Simulation summary

CaPb2Br5Cl in Cm, No. 8 was studied in HSE06 (remark: doubtful: it includes the strain energy of another functional's geometry), where its CaPb2Br6–CaPb2Cl6 mixing energy (C2/m endmembers as reference) equals -1.026 meV/atom.